Simulation summary

* added Mo atom in a-SrTiO$_3$, charge +4, mean over cells' lowest sites: DFT (r2SCAN) (remark: this method missed its lab check; a learned potential made the glass) shortest interatomic distance from Mo 1.91 Å
* added Mo atom in a-ZrO$_2$, charge +3, mean over cells' lowest sites: DFT (r2SCAN) (remark: this method missed its lab check; a learned potential made the glass) shortest interatomic distance from Mo 2.01 Å
* an extra Mo atom in amorphous ZrSiO4, charge 0, mean over cells' lowest sites: DFT (r2SCAN) (remark: this method missed its lab check; a learned potential made the glass) shortest interatomic distance from Mo 2.05 Å